At the rev-vdW-DF2 level, Cu(111) with adsorbed CH3I shows a smallest bond length between I of the adsorbate and Cu of the surface of 2.79 Å, a C–H bond distance in the adsorbate of 1.09 Å and a C–I bond distance in the adsorbate of 2.20 Å.